DFT results

compound  space group  system  method  remark  highest optical phonon frequency at Γ [1/cm]
Ga4SeS3  Cmmm  -  PET-OMAD-S (machine-learned potential)  without LO-TO splitting  213
Co2Ni3Pd2  No. 44  -  PET-OMat-S (machine-learned potential)  without LO-TO splitting  243
ordered GaTe0.5S0.5  No. 123  -  LDA  without LO-TO splitting  201
AsBa2O6Ta  No. 225  -  LDA  without LO-TO splitting  793
C17H15NS4  No. 1  -  r2SCAN+D3(BJ)  doubtful: the cell isn't fully relaxed; without LO-TO splitting  3218
Ag4AuSb2Sn  No. 115  -  PET-MAD-S 1.6 (machine-learned potential)  without LO-TO splitting  123
AgCo6Cu  No. 12  -  EAM (force field)  without LO-TO splitting  282
ZrMnGaC  P-6m2  -  PET-OMat-S (machine-learned potential)  without LO-TO splitting  586
MnMoOsZn  No. 216  -  MACE-MPA-0 (machine-learned potential)  without LO-TO splitting  211
NNi8  No. 136  -  GGA-PBEsol  without LO-TO splitting  673
Sr2LiPd4Sb3  P-4m2  -  PET-OMat-S (machine-learned potential)  without LO-TO splitting  288
CuAu2Sb  Pmmm  -  SevenNet-l3i5 (machine-learned potential)  without LO-TO splitting  153
Mn2Ir2Co2GaSi  P-4m2  -  GGA-PBEsol  without LO-TO splitting  340
Ag3Sn4  No. 164  -  PET-OMat-S (machine-learned potential)  without LO-TO splitting  138
BiNiO3  R3c  -  PET-OMAD-S (machine-learned potential)  without LO-TO splitting  546
ordered Hf0.5Zr0.5  No. 187  -  LDA  without LO-TO splitting  144
Fe2GaSi  No. 123  -  GGA-PBEsol  without LO-TO splitting  366
AgCu2PSe4  No. 121  -  PET-MAD-S 1.6+D3(BJ) (machine-learned potential)  without LO-TO splitting  364
Ir2NpSi2  No. 129  +2.25% [001] uniaxial strain  GGA-PBEsol  not the ground state; without LO-TO splitting  443
hexagonal PdTe  -  sheared by +0.75% between the [1-100] and [0001] axes  r²SCAN  without LO-TO splitting  166
C7H8Se  No. 4  P = 1 GPa  r2SCAN+D3(BJ)  without LO-TO splitting  3213
Fe4IrPdSi2  P-4m2  -  PET-OMat-S (machine-learned potential)  without LO-TO splitting  310
ordered CaZr0.5Ti0.5O3  No. 123  -  rigid-ion Morse (force field)  without LO-TO splitting  1045
C3Nb2  No. 63  -  PET-MAD-S 1.6 (machine-learned potential)  without LO-TO splitting  1316